Formula; System; Functional; Remark; d_min(Al–N) [Å]; Largest bonded Al–N distance [Å]; Bond length between surface Al and adsorbate N [Å]
bare AlN(10-10); "surface Al atom (bonded to 3 N, and to N of the adsorbate; level with the adsorbate-free surface's top heavy atom) beside intact adsorbed SiH3(NiPr2), coverage 1.08 per nm²"; r²SCAN+rVV10; at best metastable, as a reacted form is lower; 1.79; 1.89; 2.21